fluorinated monoclinic HfO2(-111), with 18.3 F per nm², ligand transfer F* + HCOOH → HCOO* + HF, which hands HCOO to a top Hf atom (originally bonded to 5 F and 3 O), 1.31 nm² cell by ωB97M-V//r2SCAN+rVV10 (remark: not checked against measurements; the product has a lower form; the starting site has a lower form; the surface is metastable, as it has a lower form) -> reaction energy (from the separated reactants to the separated products) 0.40 eV, desorption energy of the gaseous product 0.45 eV
loss of one H atom from adsorbed AlHI to the Cu(111) surface, leaving AlI* and H* by RPBE//rev-vdW-DF2 (remark: this method puts whole depositions too far uphill; an adsorbate has partly split) -> reaction energy (each species adsorbed separately) -0.34 eV